Compound & Space group & System & Functional & Remark & ΔE$_f$ [eV per atom] \\
\hline
NbAs & I4$_1$md, no. 109 & - & PBEsol & - & -0.76 \\
CdCu$_2$GeSe$_2$S$_2$ & P-42m, no. 111 & superlattice with a 2 + 2 repeat & PET-OMAD-S (machine-learned potential) & - & -0.38 \\
CoRu$_2$MgC & P4/mmm, no. 123 & - & HSE06 & doubtful: it includes the strain energy of another functional's geometry & 0.08 \\
HfSiC$_2$ & Pmc2$_1$, no. 26 & - & PBEsol & - & -0.13 \\
In$_2$Cd$_2$AuRh & P4mm, no. 99 & superlattice with a 1 + 1 repeat & PET-MAD-S 1.6 (machine-learned potential) & - & -0.24 \\
Zn$_2$Nb$_3$Ta$_3$ & R32, no. 155 & superlattice with a 1 + 1 repeat & PBEsol & - & 0.05 \\
Cr$_5$Ge & Cmmm, no. 65 & - & PBEsol & - & -0.05 \\
Bi$_2$Ag$_2$Sr$_2$Se$_3$S$_3$ & Pm, no. 6 & superlattice with a 1 + 1 repeat & vdW-DF3-opt1 & doubtful: it includes the strain energy of another functional's geometry & -0.93 \\
α-GaAgO$_2$ & - & - & PBEsol & - & -1.30 \\
half-Heusler PtTmSb & - & - & MACE-MPA-0 (machine-learned potential) & - & -1.23 \\
Mn2NiPdAl4 & Pmmm & 1 + 1 superlattice & MACE-MPA-0 (machine-learned potential) & - & -0.52 \\
Pd3CuIn & C2/c & - & r2SCAN-L & doubtful: it includes the strain energy of another functional's geometry & -0.34 \\